crystal  symmetry  system  method  remark  result
L12 Al3Lu(111) with one adsorbed C atom per cell  -  120 Å² surface cell  PBEsol + Boltzmann transport  the same calculation in r2SCAN missed its lab check on pure metals  drift-momentum loss fraction 1 − p on electron scattering (specular = 0) 0.574; surface-scattering contribution to the resistivity–thickness product per surface, thick-film limit 12.17 μΩ cm nm; diffuse electron scattering cross section per defect -5.8 Å²; defect-induced increase in the resistivity-thickness product, scaled to a defect density of 1 nm⁻² -1.23 μΩ cm nm
single N-for-O substitution in an amorphous oxide with cation composition In:Ga:Zn = 1:3:2  -  at an O site originally bonded to Ga at 1.84 Å, Zn at 1.88 Å, In at 2.22 Å  r2SCAN  a learned potential made the glass; not checked against measurements, and a related check on crystals missed; a single hole may be bound too weakly; one site in one model  U_eff 0.61 eV
gaseous Rh(hfac)  -  name: (hexafluoroacetylacetonato)rhodium  B2GP-PLYP-D3(BJ)//ωB97X-D3(BJ)  not checked against measurements  vertical photodetachment energy of the anion 1.63 eV
p(2×2) asymmetric-dimer reconstruction of clean Si(100)  -  B atom (in B2H6; bonded to 3 H, and to Si of the surface) of reacted B2H6 (rearranged), coverage 0.85 per nm²  r2SCAN ΔSCF on r2SCAN+rVV10 geometries  its lab check passed, but had no case like this; other products may be lower  B 1s XPS peak position on a binding-energy scale zeroed at the adsorbate-free surface's vacuum level and calibrated with one measured line 193.37 eV
W adatom (single) on W(110), top layer W_3Pd in composition  -  -  r2SCAN+rVV10  this method missed its lab check on metal adatoms; the added element's arrangement is assumed  adsorption energy referenced to the isolated gas-phase atom (negative if bound) -6.734 eV
HfPdSi  Pnma  r2SCAN structure, axes b < a < c  LAK  its Fermi surface is small, so slight doping could change this greatly  areal ballistic conductance for transport normal to the (111) plane 0.0496 ×10¹⁵ S/m²
interstitial O in amorphous In-Zn oxide (In:Zn = 1:3)  -  at a site where it rests at charge 0 as a peroxide ion, with O bonded to Zn at 1.98 Å, In at 2.13 Å, and O bonded to Zn at 1.95 Å, Zn at 2.16 Å, Zn at 2.19 Å  DD-PBE0  a learned potential made the glass; not checked against measurements, and a related check on crystals missed; one site in one model  trap depth E_c − E_t (0/2−) 1.08 eV; trap level E_t − E_v (0/2−) 1.71 eV
CuPZr4  No. 124  r2SCAN structure  r2SCAN + Boltzmann transport with a constant relaxation time  this method missed its lab check on Hall coefficients for a constant mean free path  ordinary low-field Hall coefficient R_H for B ∥ a at 295 K (negative for electrons) 0.232 ×10⁻¹⁰ m³/C; ordinary weak-field Hall coefficient at 295 K with the field along the c axis (negative for electron-like carriers) 1.45 ×10⁻¹⁰ m³/C; ordinary Hall effect (OHE) coefficient averaged over orientations at 295 K (weak field, negative for electrons) 0.638 ×10⁻¹⁰ m³/C
reaction Ru(tmm)(CO)3(g) + 4 SiHCl3(g) → RuSi(s) + 3 SiCl4(g) + 2 C2H2(g) + 3 CO(g) + 3 H2(g)  -  tmm: trimethylenemethane  ωB97M(2) with measured sublimation enthalpies and rev-vdW-DF2's formation energy of the solid  the same calculation in ωB97M-V missed its lab check  ΔH_r at 298 K 4.65 eV
gas-phase dissociation Ru(CO)4(thf)⁺ → Ru(CO)3(thf)⁺ + CO  -  thf: tetrahydrofuran  ωB97M-V//ωB97X-D3(BJ)  not checked against measurements; far from the other functionals  dissociation energy at 0 K 0.89 eV
dissociation of adsorbed SiF2N(CH3)2 into adsorbed SiFN(CH3)2 and an adsorbed F atom on Si-terminated MnP-type RhSi(011) (axes b < a < c)  -  -  rev-vdW-DF2  -  Si–F distance in the transition state, breaking bond 2.07 Å; absolute value of the transition-state imaginary frequency, frozen slab 210 1/cm; net charge on the adsorbate at the saddle point (Bader partitioning) -0.34 e; ZPE correction to the forward barrier -0.04 eV
the gas-phase dissociative ionization e⁻ + PdCp(OH) → PdCp + OH⁺ + 2 e⁻  -  -  r2SCAN-D4//ωB97X-D3(BJ)  not checked against measurements; a ground state's spin is unsure; a structure keeps a stray imaginary mode  thermodynamic energy threshold E_thr at 0 K 16.06 eV
Cu2O(100) with 5.6 bridging OH per nm² (a model of copper's native oxide)  -  reaction WCl5 → WCl4* + Cl* (with one of the surface's O pulled off it and onto the W, so that the unit has no bond to the surface), 1.43 nm² cell, gas at 10 Pa  transition-state theory on rev-vdW-DF2//r2SCAN+rVV10  this method missed its lab check on sticking probabilities; a lower path may exist; a lower, reacted state exists; an electron probably moves on adsorption; includes a rearrangement of the surface; other bonds change too; the product can fall back, so it assumes a further step that takes 1 s  log10(net TOF / s⁻¹) at 150 °C, without competing reactions 4.1; log10(net TOF / s⁻¹) at 250 °C, without competing reactions 3.9; log10(net TOF / s⁻¹) at 350 °C, without competing reactions 2.0; log10(net TOF / s⁻¹) at 450 °C, without competing reactions -0.1
a bilayer of GaSe-type In2SSe (Se-In-In-S from the bottom) on InSe midway between AbbA BaaB and AbbA CbbC stacking  -  sites lettered from the bottom, anions in capitals, strained to a common lattice  rev-vdW-DF2  not checked against measurements; sensitive to the choice of valence shells  energy relative to AbbA BaaB stacking 15.11 meV per unit cell; interlayer distance between facing atomic planes 3.165 Å
gas-phase dissociative electron attachment e⁻ + Hf(NH2)(NMe2)2 → Hf(NMe2)2 + NH2⁻  -  -  B2GP-PLYP-D3(BJ)//ωB97X-D3(BJ)  not checked against measurements  thermodynamic energy threshold E_thr at 0 K 3.62 eV
(321)-twinned interface between two C11b MoSi2 crystals  -  -  PBEsol  not checked against measurements  W_sep 3.56 J/m²